* Al2Mg2MnS6 (space group C2/m): DFT-r2SCAN mean distance from the Al site to its 6 nearest neighbours 2.434 Å